* Li$_{3}$Au$_{2}$In$_{3}$ (R3m, #160): r2SCAN net magnetic moment 0.00 μB per atom